Computed values

Task: estimate the HSE06 result for delafossite AgGaO₂ [R3̄m, No. 166].
Answer: calculated min. direct gap 3.45 eV, density ρ 7.23 g/cc and energy above the convex hull of competing phases -36 meV atom⁻¹
Measurements on AgGaO2 (β, Pna21) find a band gap of 2.1 eV.

Q: What does HSE06 give for Li₃PbI₅ [Cm, No. 8]?
A: The calculated min. direct gap is 2.81 eV.

Q: What does HSE06 give for Rb₂CS₃ [Fmm2, No. 42]?
A: The calculated min. direct gap is 2.71 eV.

Q: What does HSE06 give for InGa2Se3 [Cm]?
A: The calculated min. direct gap is 1.51 eV.

Task: estimate the vdW-DF-cx result for ScOI [Pmmn, No. 59].
Answer: calculated min. direct gap 2.05 eV

Q: What does HSE06 give for Rb₂PbCr₂O₈ [R3̄m, No. 166]?
A: The calculated min. direct gap is 3.80 eV.

Q: What does HSE06 give for MgIBr [P3m1]?
A: The calculated min. direct gap is 4.23 eV.

Q: What does HSE06 give for MoSb2O6 [Fmm2]?
A: The calculated min. direct gap is 3.05 eV.